DFT results

zinc blende GaAs in No. 216, Ga_As–S_As complex, 0 charge state, S = 1/2, symmetry close to C1 / PBEsol on HSE06 geometries (remark: sensitive to the k-mesh) / net spin magnetization summed over all As sites 0.46 electrons / net spin magnetization summed over all Ga sites 0.54 electrons / net spin magnetization summed over all S sites 0.00 electrons